Within DFT (r2SCAN), a complex of one oxygen vacancy and 2 hydrogen atoms near the interface of Al₂O₃ on Ge(001) (0.4 Å into the amorphous Al₂O₃ from interface 1, the upper (001) face of germanium against Al₂O₃) (remark: one site in one model; the passivant doesn't stay bonded at the defect; not checked against measurements) is found to have a binding energy (positive if bound) relative to 2 separate atoms of interstitial H 5.8 Å into the amorphous Al2O3 (Fermi level at the VBM of Ge) of -0.62 eV, a binding energy (positive if bound) relative to 2 separate atoms of interstitial H 5.8 Å into the amorphous Al2O3 (Fermi level at mid-gap of Ge) of -0.35 eV and a binding energy (positive if bound) relative to 2 separate atoms of interstitial H 5.8 Å into the amorphous Al2O3 (Fermi level at the CBM of Ge) of -0.09 eV.